First-principles data

According to r²SCAN+rVV10, ScTe4Zr (P2/m, no. 10) has a mean energy of the filled tellurium 5p states measured from the Fermi level of -1.97 eV.
At the HSE06 level, Li3Ni(CO3)(PO4) (P21/m) shows a maximum magnitude of the atomic-sphere moment μ(Ni) of 1.72 μB.